Simulation summary

In5Cr3O12 (space group I213) | hybrid DFT (HSE06) | largest atomic moment: 2.48 μB | magnetisation: 0.45 T | lead of parallel spins over the best other order: 12 meV per magnetic atom
MnPd3N (space group Pm-3m) | DFT (r2SCAN) (remark: the magnetic order is undecided) | largest atomic moment: 4.52 μB | magnetisation: 0.00 T | size of the spin polarisation at Fermi level: 0.0 % | lead of parallel spins over the best other order: -2 meV per magnetic atom
Cr3Ti2CN4 (space group R-3m) | DFT (r2SCAN) (remark: the magnetic order is undecided) | largest atomic moment: 2.36 μB | magnetisation: 0.00 T | size of the spin polarisation at Fermi level: 0.0 % | lead of parallel spins over the best other order: -152 meV per magnetic atom
CaLa3H2 (space group R3m) | DFT (r2SCAN) | largest atomic moment: 0.26 μB | magnetisation: 0.00 T | size of the spin polarisation at Fermi level: 0.0 % | lead of parallel spins over the best other order: -18.2 meV per magnetic atom